Q: What does rev-vdW-DF2 give for MgCu2-type ZrZn2?
A: The d_min(Zn-Zn) is 2.601 Å, the nearest Zn–Zr separation is 3.050 Å and the d_min(Zr-Zr) is 3.185 Å.